Calculated properties

We ran PET-OMat-S (machine-learned potential) on TiTa [P21/m] and found that its volume is 18 Å³ per atom.
When F1 Na2 Nb1 O3 [I4mm] is calculated with r²SCAN+D3(BJ)-ATM (remark: doubtful: it includes the strain energy of another functional's geometry), the energy of formation is -2.8 eV per atom.